First-principles data

We ran rev-vdW-DF2 on Al in place of one Mo atom 2.4 Å below the Si-terminated hexagonal MoSi2(10-11) surface and found that its Al height above the topmost atoms of the clean surface is -2.39 angstrom, its Al off-centering distance is 0.15 angstrom, its nearest-neighbor Al–Si distance is 2.57 angstrom, its nearest-neighbor Al–Mo distance is 3.01 angstrom, its net Bader charge of Al is 1.75 e and its max. host atom displacement is 0.34 angstrom.

When the Al_Si defect in the topmost plane of the Si-terminated (111) surface of NiSi2 is calculated with rev-vdW-DF2, the Al height above the topmost atoms of the clean surface is 0.11 angstrom, the Al off-centering distance is 0.11 angstrom, the nearest-neighbor Al–Ni distance is 2.40 angstrom, the nearest-neighbor Al–Si distance is 2.70 angstrom, the net Bader charge of Al is 1.39 e and the max. host atom displacement is 0.04 angstrom.